DFT results

Ba2MnO4 (barium manganese oxide) (space group No. 139), at 600 K by r2SCAN+U → cubic forces at classical thermal displacements percent of harmonic 22, four phonon percent of heat carrying phonons scattering 11, tunnelling percent of conductivity 16
Ca2MoN3 (calcium molybdenum nitride) (space group No. 2), at 600 K by r²SCAN → cubic forces at classical thermal displacements percent of harmonic 20, four phonon percent of heat carrying phonons scattering 20, tunnelling percent of conductivity 28
Na3GaB4O9 (space group P21/m), at 600 K by r²SCAN → cubic forces at classical thermal displacements percent of harmonic 18, four phonon percent of heat carrying phonons scattering 17, tunnelling percent of conductivity 31
CaMg6ZnO8 (space group P4/mmm), at 600 K by r²SCAN → cubic forces at classical thermal displacements percent of harmonic 19, four phonon percent of heat carrying phonons scattering 15
L12 Fe3Ge, at 600 K by r²SCAN → cubic forces at classical thermal displacements percent of harmonic 20, four phonon percent of heat carrying phonons scattering 17, tunnelling percent of conductivity 5
Na2MgGeO4 (space group No. 7), at 600 K by r²SCAN → cubic forces at classical thermal displacements percent of harmonic 25, four phonon percent of heat carrying phonons scattering 14, tunnelling percent of conductivity 19
V2SiO5 (space group No. 70), at 300 K by r2SCAN+U → cubic forces at classical thermal displacements percent of harmonic 14, four phonon percent of heat carrying phonons scattering 7, tunnelling percent of conductivity 7
MgGaAlS4 (magnesium gallium aluminum sulfide) (space group No. 82), at 300 K by r²SCAN → cubic forces at classical thermal displacements percent of harmonic 17, four phonon percent of heat carrying phonons scattering 6, tunnelling percent of conductivity 1
BaV2SiO8 (space group No. 147), at 300 K by r²SCAN → cubic forces at classical thermal displacements percent of harmonic 13, four phonon percent of heat carrying phonons scattering 13, tunnelling percent of conductivity 13
Na2MnTe2 (sodium manganese telluride) (space group No. 72), at 300 K by r2SCAN+rVV10 → cubic forces at classical thermal displacements percent of harmonic 25, four phonon percent of heat carrying phonons scattering 17, tunnelling percent of conductivity 7
Na3Ca2BiO6 (sodium calcium bismuth oxide) (space group No. 70), at 300 K by r²SCAN → cubic forces at classical thermal displacements percent of harmonic 18, four phonon percent of heat carrying phonons scattering 11, tunnelling percent of conductivity 10
Ga2SeS (space group No. 164), at 300 K by r2SCAN+rVV10 → cubic forces at classical thermal displacements percent of harmonic 17, four phonon percent of heat carrying phonons scattering 9, tunnelling percent of conductivity 0.00
hafnium titanate (space group No. 13), at 300 K by r²SCAN → cubic forces at classical thermal displacements percent of harmonic 13, four phonon percent of heat carrying phonons scattering 6, tunnelling percent of conductivity 11
Mn6SbO12 (space group No. 148), at 600 K by r2SCAN+U → cubic forces at classical thermal displacements percent of harmonic 22, four phonon percent of heat carrying phonons scattering 5, tunnelling percent of conductivity 52
pyrochlore europium stannate, at 600 K by r²SCAN → cubic forces at classical thermal displacements percent of harmonic 21, four phonon percent of heat carrying phonons scattering 8, tunnelling percent of conductivity 14
WMoSe2S2 (space group No. 156), at 300 K by r2SCAN+rVV10 → cubic forces at classical thermal displacements percent of harmonic 12, four phonon percent of heat carrying phonons scattering 3, tunnelling percent of conductivity 0.00
iridium(III) fluoride (space group No. 167), at 300 K by r²SCAN → cubic forces at classical thermal displacements percent of harmonic 16, four phonon percent of heat carrying phonons scattering 16, tunnelling percent of conductivity 2
alpha-V2O5 (space group Pmmn), at 600 K by r2SCAN+rVV10 → cubic forces at classical thermal displacements percent of harmonic 22, four phonon percent of heat carrying phonons scattering 22, tunnelling percent of conductivity 17
RaAl4S7 (space group Pmn21), at 600 K by r²SCAN → cubic forces at classical thermal displacements percent of harmonic 24, four phonon percent of heat carrying phonons scattering 22, tunnelling percent of conductivity 35
Y4SnTe4 (yttrium tin telluride) (space group No. 12), at 600 K by r2SCAN+rVV10 → cubic forces at classical thermal displacements percent of harmonic 26, four phonon percent of heat carrying phonons scattering 11, tunnelling percent of conductivity 7
zircon-type lutetium(III) phosphate, at 600 K by r²SCAN → cubic forces at classical thermal displacements percent of harmonic 18, four phonon percent of heat carrying phonons scattering 9, tunnelling percent of conductivity 6
Gd3MnAlS7 (gadolinium manganese aluminum sulfide) (space group No. 173), at 600 K by r²SCAN → cubic forces at classical thermal displacements percent of harmonic 25, four phonon percent of heat carrying phonons scattering 10, tunnelling percent of conductivity 28
Cd3ZnTe4 (cadmium zinc telluride) (space group No. 121), at 300 K by r2SCAN+rVV10 → cubic forces at classical thermal displacements percent of harmonic 23, four phonon percent of heat carrying phonons scattering 27, tunnelling percent of conductivity 3
RhSn2 intermetallic (space group No. 140), at 600 K by r²SCAN → cubic forces at classical thermal displacements percent of harmonic 28, four phonon percent of heat carrying phonons scattering 18, tunnelling percent of conductivity 15
ZnIn2SnP4 (zinc indium tin phosphide) (space group No. 121), at 600 K by r²SCAN → cubic forces at classical thermal displacements percent of harmonic 24, four phonon percent of heat carrying phonons scattering 32, tunnelling percent of conductivity 1
α′-Ag3In (space group No. 221), at 300 K by r²SCAN → cubic forces at classical thermal displacements percent of harmonic 25, four phonon percent of heat carrying phonons scattering 20, tunnelling percent of conductivity 10
AgMgCr4Se8 (silver magnesium chromium selenide) (space group No. 216), at 600 K by r²SCAN → cubic forces at classical thermal displacements percent of harmonic 27, four phonon percent of heat carrying phonons scattering 13, tunnelling percent of conductivity 7
InPSeS3 (space group No. 1), at 600 K by r2SCAN+rVV10 → cubic forces at classical thermal displacements percent of harmonic 23, four phonon percent of heat carrying phonons scattering 21, tunnelling percent of conductivity 5
BaRuSbO6 (space group P312), at 600 K by r²SCAN → cubic forces at classical thermal displacements percent of harmonic 20, four phonon percent of heat carrying phonons scattering 12, tunnelling percent of conductivity 9
NbS2Br2 (space group No. 12), at 300 K by r2SCAN+rVV10 → cubic forces at classical thermal displacements percent of harmonic 15, four phonon percent of heat carrying phonons scattering 6, tunnelling percent of conductivity 2
Ca5Ge3O11 (space group No. 2), at 300 K by r²SCAN → cubic forces at classical thermal displacements percent of harmonic 16, four phonon percent of heat carrying phonons scattering 15, tunnelling percent of conductivity 34
Ta2RuPtSn2 intermetallic (space group No. 122), at 600 K by r²SCAN → cubic forces at classical thermal displacements percent of harmonic 17, four phonon percent of heat carrying phonons scattering 5, tunnelling percent of conductivity 4